First-principles data

| Compound | Symmetry | Case | Method | Remark | Formation energy [eV] |
|---|---|---|---|---|---|
| MgPtPd4 | Cmmm, no. 65 | neutral B_i, 36-atom cell, from the pure elements | BEEF-vdW | doubtful: it includes the strain energy of another functional's geometry | -0.43 |
| BaNi2Cu3 | Cmcm, no. 63 | neutral O_i, 24-atom cell, from the pure elements | DFT-HSE06 | doubtful: it includes the strain energy of another functional's geometry | -2.63 |
| MgTaRuCo | F-43m, no. 216 | neutral Co_Mg, 32-atom cell, from the pure elements | DFT-r2SCAN | doubtful: it includes the strain energy of another functional's geometry | 0.70 |
| Y2CuSe | R-3m | neutral Cu vacancy, 28-atom cell, from the pure elements | r²SCAN+SOC | - | 0.43 |
| Mo2Re2S5Te3 | Pm | neutral Re vacancy (4-fold site), 48-atom cell, from the pure elements | MS-B86bl | doubtful: it includes the strain energy of another functional's geometry | 1.26 |
| Co2Al3Si | Fd-3m, no. 227 | neutral C_i, 24-atom cell, from the pure elements | mBEEF | doubtful: it includes the strain energy of another functional's geometry | 2.35 |
| K2Y4Cu4Se9 | C2/m, no. 12 | neutral V_K, 38-atom cell, from the pure elements | SG4 | doubtful: it includes the strain energy of another functional's geometry | 2.66 |
| Pb3Cd3S4Se2 | Cm | neutral S-on-Se antisite (next to 3 Cd and 1 Pb), 36-atom cell, from the pure elements | DFT-PBEsol | - | -0.16 |
| ZrPtGa | P63/mmc | neutral Ga vacancy, 36-atom cell, from the pure elements | PET-MAD-S 1.6 (machine-learned potential) | - | 2.11 |
| TiNbZnSn | Pmmm | neutral Sn-on-Zn antisite, 32-atom cell, from the pure elements | r²SCAN+SOC | - | 0.82 |
| Ir2AuZn4 | Cmmm, no. 65 | neutral V_Zn (11-fold site), 28-atom cell, from the pure elements | DFT (LDA) | doubtful: it includes the strain energy of another functional's geometry | 3.14 |
| Ti2Nb2C3 | P-1, no. 2 | neutral Nb_Ti, 28-atom cell, from the pure elements | DFT (LDA) | doubtful: it includes the strain energy of another functional's geometry | 0.26 |
| Sc3TaNb2C6 | C2/m, no. 12 | neutral Nb_Sc (site 2 of 2), 36-atom cell, from the pure elements | DFT-PBEsol | - | -0.29 |
| KAs4O6Br | P6/mmm, no. 191 | neutral V_As, 36-atom cell, from the pure elements | DFT-r2SCAN | - | 6.20 |
| TiS2 | I4/m, no. 87 | neutral S_Ti, 36-atom cell, Ti-rich | vdW-DF3-opt1 | doubtful: it includes the strain energy of another functional's geometry | 7.30 |
| Zr4CuC2N | R-3m, no. 166 | neutral Cu_N, 32-atom cell, from the pure elements | DFT-PBEsol | - | 5.36 |